DFT results

- HfPt2O6 (P-31m), (11-20) surface, 10.4 Å film: vdW-DF3-opt2 (remark: doubtful: it includes the strain energy of another functional's geometry) specific surface energy 2.02 J/m2